| crystal | case | method | remark | isotopic shift in harmonic frequency on replacing ¹⁴N with ¹⁵N at a site 2.17 Å from the defect's F [1/cm] |
|---|---|---|---|---|
| GaN (gallium nitride) | fluorine in an interstitial position complexed with gallium-site tin, charge +1, C1 symmetry, local vibrational mode: the 3rd highest of 3, mainly a stretch of Ga-F, in a phonon gap | r2SCAN | its lab check passed, but had no case like this | -5.5 |